crystal  symmetry  system  functional  remark  result
Rb₂MnFeC₆N₆  Fm3̄m, No. 225  -1% strain applied along the [111] axis  AM05  -  DOS near E_F (about ±0.4 eV) 0.269 states/eV per atom; spin polarisation of the electronic states near the Fermi level -88.69 %; largest on-site spin moment 0.871 μ_B
ordered Mg₀.₄Zn₀.₆S  I4̄m2, No. 119  lattice fixed to that of Mg₂Cd₃S₅  HSE06  -  calculated energy band gap 2.98 eV
BaMg₂Cu₃  P4/mmm, No. 123  -  HSE06  -  lowest Γ-point phonon frequency excluding acoustic modes (imaginary reported as negative) 47.82 cm-1
TaAg₃  P6̄m2, No. 187  -  TM  -  DOS near E_F (about ±0.2 eV) 0.497 states/eV per atom; average band velocity magnitude at E_F 5.957 10⁵ m/s
YAuSTe  R3̄m, No. 166  -  HSE06+D3(BJ)  doubtful: it includes the strain energy of another functional's geometry  ΔH_f -1.27 eV atom⁻¹
ordered Ga₀.₈Al₀.₂As  I4̄, No. 82  (001) plane strained biaxially by +0.5%  SCAN  -  directional harmonic mean hole mass ⟨1/m_h*⟩⁻¹ 0.152 m_e; E_strain 0.411 meV/atom; average in-plane stress (tensile positive) 0.599 GPa
PdCu₂Te₆  P3̄1m, No. 162  -  r2SCAN-L  doubtful: it includes the strain energy of another functional's geometry  ΔH_f -0.09 eV atom⁻¹
AgSbSe₂ (silver antimony selenide)  P4mm, No. 99  -  PBEsol+D3  -  DOS near E_F (about ±0.4 eV) 0.295 states/eV per atom
GeBi₂S₂Te₂  Pmm2, No. 25  at a pressure of 0.5 GPa  HSE06  -  volume per atom 30.7 A^3/atom
InAl3BP5  Cm  -  PBEsol  -  volume per atom 19.2 A^3/atom
TaVPd4Ni2  C222  -  PET-OMat-S (machine-learned potential)  -  ΔH_f -0.30 eV atom⁻¹
Pt5Ge2Si3  P2/m  at 4.5 GPa  r2SCAN  -  ρ 12.53 g/cm³; mean distance to the closest neighbouring atom 2.516 Å; ⟨d_NN⟩ (Pt site, 12-fold coordination) 2.838 Å
YFe₂Al₂  I4/mmm, No. 139  -  MACE-MPA-0 (machine-learned potential)  -  volume per atom 16.6 A^3/atom
Hf₂Ti₂Al₃  P6/mmm, No. 191  -  r2SCAN  -  DOS near E_F (about ±0.2 eV) 0.438 states/eV per atom
Ga2Al3BAs6  Cm  +1.2% biaxial strain in the (010) plane  PET-OMAD-S (machine-learned potential)  -  E_strain 2.897 meV/atom; average in-plane stress (tensile positive) 1.813 GPa
Au₂Bi₃  P6₃/mmc, No. 194  -  mBEEF  -  volume per atom 26.6 A^3/atom